First-principles data

Crystal	Theory	Remark	Result
Ibam Ba2ZnAs2(010) on Fm-3m MgO(100)	r²SCAN+rVV10	-	work of separation 0.49 J m-2; smallest cross-interface atomic separation 2.98 Å; interfacial dipole shift -0.08 eV
MgSiAs2 (001) [I-42d] on top of Ba2SnO4 (001) [I4/mmm]	r²SCAN+rVV10	-	work of separation 0.88 J m-2; smallest cross-interface atomic separation 1.98 Å; interfacial dipole shift 4.02 eV
Pt2Si (101) [I4/mmm] on top of TiAl3 (101) [I4/mmm]	r²SCAN+rVV10	-	work of separation 3.65 J m-2; smallest cross-interface atomic separation 2.38 Å; work function of Pt2Si minus that of TiAl3 0.51 eV
Ir(111) on HfSiO4(101) (zircon structure)	r²SCAN+rVV10	this method failed a lab check: a work of adhesion's change between two substrates	work of separation 1.17 J m-2; effective work of adhesion min(W_sep, 2γ_metal) 1.17 J m-2; contact angle 127 °
Y2C3 (110) [I-43d] on top of BiSe2 (100) [C2/m]	r²SCAN+rVV10	this method failed a lab check: work of separation	work of separation 2.70 J m-2
SrSn2As2 (0001) [R-3m] on top of ScRh3 (111) [Pm-3m]	r²SCAN+rVV10	-	work of separation 1.94 J m-2; smallest cross-interface atomic separation 2.58 Å; work function of SrSn2As2 minus that of ScRh3 -0.61 eV
Mo3Ge (100) [Pm-3n] on top of Ta4N5 (001) [I4/m]	r²SCAN+rVV10	-	work of separation 3.33 J m-2; smallest cross-interface atomic separation 2.09 Å; work function of Mo3Ge minus that of Ta4N5 1.24 eV
Nb2GaC (0001) [P6_3/mmc] on top of ZnO (10-10) [P6_3mc]	r²SCAN+rVV10	this method failed a lab check: work of separation	work of separation 3.19 J m-2